Computed values

Mo3Si [Pm-3n], Be migration by the vacancy mechanism, on Mo's site, paired with a vacancy of Mo
functional: r²SCAN
Bader charge on Be at the saddle point: 1.34 e
transition-state beryllium magnetic moment: 0 μ_B
transition-state relaxation volume: -9.0 Å^3
closest Be-Si contact in the saddle-point configuration: 2.37 Å
closest Be-Mo contact in the saddle-point configuration: 2.39 Å

hydroxylated alpha-phase Al2O3 (0001) with 15.3 × 10¹⁴ bridging OH groups per cm², Sb atom (in C4H12N2Sb; bonded to 2 N, and to O of the surface) of the adsorbed product of the step O-H* + Sb(NMe2)3 → O-Sb(NMe2)2* + HNMe2, surface coverage 0.73 nm⁻²
functional: r2SCAN on r2SCAN+rVV10 geometries
remark: the product may have lower forms; less sure, as electrons probably drifted into a level that the hole pulls down
final-state partial charge on Sb from Bader analysis, including the charge of the core hole: 2.05 e
adsorbate Bader electron gain in the core-hole state (overstates charge transfer): 0.28

SiO2 on the polar faces of GaN, Ga atom (bonded to 3 N at 1.97 to 2.00 Å and 1 Ga at 2.66 Å; 1.8 Å from the defect's centre; 3.6 Å into the GaN from the interface at the Ga face (0001) of GaN) at an N vacancy (charge -1; 3.9 Å into the GaN from the interface at the Ga face (0001) of GaN) in a stack
functional: PBEsol ΔSCF on HSE06 geometries
remark: atoms' shifts narrowly missed their lab check; one small model of the interface
Ga 2p BE shift vs. the same atom without the defect: -0.69 eV
Ga 2p chemical shift due to initial-state effects, relative to the same atom in the defect-free system: -0.22 eV
final-state term of ΔEB(Ga 2p) relative to the same atom in the defect-free model: -0.47 eV

amorphous InGaZnO_x (In/Ga/Zn molar ratio 4/1/1), In atom (bonded to 6 O at 2.08 to 2.45 Å), pristine, quenched model 7
functional: HSE06 on r2SCAN geometries
remark: such values missed their lab check, which had only other elements; a learned potential made the glass
¹¹⁵In nuclear quadrupole coupling constant (C_Q): -226 MHz

h-BN, nearest-neighbor C_N–C_N pair, at the measured lattice, charge -1, spin 1/2, about C2v symmetry, nucleus: N with 3 B at 1.43 to 1.46 Å, 2.53 Å from the atom with the most spin, mean of 2 alike
functional: DD-PBE0 on HSE06 geometries
isotropic hyperfine parameter A_iso of ¹⁴N: 0.73 MHz
axial part b of the ¹⁴N hyperfine interaction (A∥ = a_iso + 2b): 1.12 MHz
¹⁴N nuclear quadrupole coupling constant: -0.42 MHz
integrated spin magnetization in the atom's Voronoi volume: 0.021 electrons

bilayer of GaSe-type Ga2SSe (Se-Ga-Ga-S from the bottom) on ZrS2 midway between AbC AccA and AbC BaaB stacking, stacking listed bottom to top, anions in uppercase, layers strained to a common in-plane lattice constant
functional: rev-vdW-DF2
remark: not checked against measurements
potential step (top vacuum minus bottom vacuum): -168.8 mV

Ge(100)-(2×1), with one H on each dimer atom, band of the antisymmetric N-C stretch of CH3 bonded to N (3 modes per cell) at the reacting site after the step Ge-H* + Hf(NMe2)4 → Ge-Hf(NMe2)3* + HNMe2, 1.3 nm² cell
functional: PBEsol
remark: not checked against measurements; the product may have lower forms
infrared intensity per cell for polarization perpendicular to the surface: 12 km/mol

zinc-blende GeSi [F-43m], W on Ge's site, ordered model, charge -2, no free-carrier scattering
functional: r2SCAN + T-matrix and Boltzmann transport
remark: this method missed its lab check on dopants that give free carriers; the real, disordered material conducts heat much less well
lattice heat conductivity for 1 × 10¹⁷ defects per cubic centimetre at 300 K: 127 W m-1 K-1
phonon heat conductivity for 1 × 10¹⁸ defects per cubic centimetre at 300 K: 121 W m-1 K-1
lattice thermal conductivity at 300 K for a defect concentration of 1 × 10¹⁹ cm⁻³: 90.5 W m-1 K-1
phonon thermal conductivity at 300 K and a defect density of 1 × 10²⁰ cm⁻³: 42.3 W m-1 K-1
kL (300 K, defect conc. 1e21 cm⁻³): 14.3 W m-1 K-1

amorphous In-Ga-Zn oxide (In:Ga:Zn = 1:2:1), O atom (neighbours Ga at 1.90 Å (which has 4 O), Zn at 1.99 Å (4 O), Zn at 2.00 Å (5 O), In at 2.19 Å (5 O)), defect-free, quenched sample 5, rearranged to a lower form, 1 eV broadening, energy scale calibrated to ZnO's measured peak
functional: r2SCAN with a full core hole
remark: such values missed their lab check; a learned potential made the glass
onset energy of the oxygen K-edge NEXAFS spectrum at the 0.25 Mb level: 532.38 eV
centroid energy of the O K-edge absorption spectrum between 528 and 548 eV: 538.92 eV
O K-edge XAS peak position (1st of 2 peaks): 535.0 eV
energy of the 2nd of 2 maxima in the oxygen K-edge X-ray absorption spectrum: 541.4 eV

homogeneous gas-phase protolytic reaction between Ta(CH3O)4(OH) and H2O producing Ta(CH3O)3(OH)2 and CH3OH
functional: PBE0-D3(BJ)//ωB97X-D3(BJ)
remark: the same calculation in ωB97M-V missed its lab check on transition metals' reaction enthalpies
enthalpy change from reactants to products at 298 K: 10.7 kJ mol⁻¹

V_Ge near the interface of HfO2 over SiO2 on Si0.75Ge0.25(001) biaxially strained to Si, 7.3 Å into the Si0.75Ge0.25 from interface 4, the lower (001) face of Si0.75Ge0.25 against SiO2, at a site bonded to 1 Ge + 3 Si, Fermi level at the VBM of Si0.75Ge0.25, against Ge
functional: HSE06
remark: one site in one model; a nearby site is lower; a lower state of another sort isn't counted; not converged with the cell's size; not checked against measurements
formation energy, charge state +1: 3.44 eV

(101) surface of α-cristobalite SiO2 with 4.9 Q³ silanols per nm², reaction O-AlMeCl* + H → O-AlCl(CH2)* + H2 (hydrogen abstraction by a radical; following O-H* + AlMe2Cl → O-AlMeCl* + CH4; the grafted Al is bonded to one O and one OH of the surface), 1.63 nm² supercell
functional: r2SCAN+rVV10
hydrogen-hydrogen distance at the transition state for the bond the reaction forms: 0.96 Å
TS bond length of the scissile C-H bond: 1.33 Å
saddle-point imaginary-mode frequency (lower bound): 861 cm⁻¹